Simulation summary

Calculations on Sc2InGaAl2N6 in C2 (at 8 GPa) with DFT-PBEsol yield a volume of 9.9 Å³ per atom.

With DFT (r2SCAN), we obtain for VCu2Ge in P4/mmm a volume of 12.7 Å³ per atom.

Calculations on Sr2ZrTiO6 in Pmm2 with DFT (r2SCAN) yield a volume of 13.3 Å³ per atom.

Calculations on CdGe2SiS5 in Cm with PET-OMat-S (machine-learned potential) yield a volume of 22.2 Å³ per atom.